Simulation summary

| Formula | Space group | System | Functional | Remark | Lattice thermal conductivity perpendicular to the c axis at room temperature [W m⁻¹ K⁻¹] | Lattice contribution to the thermal conductivity in the c direction at room temperature [W m⁻¹ K⁻¹] |
|---|---|---|---|---|---|---|
| 4H-SiC | P63mc | Ni on C's site, 4H polytype, quasi-cubic (k) C site, charge +2, Ni relaxed off the site, like an interstitial beside a vacancy, no free-carrier scattering, 1e20 defects/cm³ | PBEsol (partly with r2SCAN force constants) + T-matrix and Boltzmann transport | the same calculation in r2SCAN missed its lab check on dopants that give free carriers; the defect's scattering is probably a little low; from a small supercell, whose images affect the defect strongly | 127 | 123 |